Crystal  Space group  Case  Method  Remark  Result
Cd4SnS4Se  R3m  -  PET-OMat-S (machine-learned potential)  -  volume per atom 22.2 A^3/atom
CaFe2Al3  Cmcm  neutral Fe monovacancy, 24-atom supercell, referenced to the pure elements  SOGGA  doubtful: it includes the strain energy of another functional's geometry  defect formation enthalpy ΔH_f 1.77 eV